DFT results

formula & space group & system & method & remark & result \\
\hline
orthorhombic CaF$_{2}$ & - & hydrogen interstitial (H$_{i}$) & r²SCAN with HSE06 band edges & - & (+/-) defect level above the top of the valence band 6.36 eV; (+/-) defect level below the bottom of the conduction band 3.66 eV \\
2H delafossite AgCoO$_{2}$ & - & nickel substitutional on cobalt (NiCo) & r²SCAN with HSE06 band edges & - & (+/0) defect level above the top of the valence band 1.34 eV; (+/0) defect level below the bottom of the conduction band 1.43 eV; (0/-) defect level above the top of the valence band 1.77 eV; (0/-) defect level below the bottom of the conduction band 0.99 eV \\
Al$_{2}$TeSe$_{2}$ & I4$_{1}$md & missing selenium atom (VSe) & DD-RSH-CAM & - & (2+/0) defect level above the top of the valence band 1.31 eV; (2+/0) defect level below the bottom of the conduction band 2.48 eV; (0/-) defect level above the top of the valence band 2.33 eV; (0/-) defect level below the bottom of the conduction band 1.45 eV; (-/2-) defect level above the top of the valence band 2.82 eV; (-/2-) defect level below the bottom of the conduction band 0.96 eV \\
BaZnP$_{2}$O$_{7}$ & P-1 & nitrogen substitutional on oxygen (NO), 2i site at (0.27, 0.63, 0.09) & hybrid DFT (HSE06) & - & (+/0) defect level above the top of the valence band 0.61 eV; (+/0) defect level below the bottom of the conduction band 5.90 eV; (0/-) defect level above the top of the valence band 2.30 eV; (0/-) defect level below the bottom of the conduction band 4.21 eV \\
Na$_{14}$Cd$_{2}$O$_{9}$ & P-3 & missing sodium atom (VNa), multiplicity 2, Wyckoff letter c, fractional position 0, 0, 0.25 & hybrid DFT (HSE06) & further charges may be stable & (0/-) defect level above the top of the valence band 0.76 eV; (0/-) defect level below the bottom of the conduction band 2.12 eV \\
Ta4Co5As5 & I-4 & Se on As's site, site 2c at 0 0.5 0.25 & hybrid DFT (HSE06) & - & (+/0) defect level above the top of the valence band 1.83 eV; (+/0) defect level below the bottom of the conduction band 0.05 eV \\
BaAl$_{4}$O$_{7}$ & Pmn2$_{1}$ & thulium substitutional on barium (TmBa) & r²SCAN with HSE06 band edges & further charges may be stable; 4f levels left out & (+/0) defect level above the top of the valence band 5.16 eV; (+/0) defect level below the bottom of the conduction band 0.90 eV \\
huntite-type NdGa$_{3}$(BO$_{3}$)$_{4}$ & - & missing boron atom (VB), 9e site (0.44, 0, 0.5) & r²SCAN with HSE06 band edges & 4f levels left out & (0/-) defect level above the top of the valence band 1.98 eV; (0/-) defect level below the bottom of the conduction band 4.66 eV; (-/3-) defect level above the top of the valence band 2.80 eV; (-/3-) defect level below the bottom of the conduction band 3.84 eV \\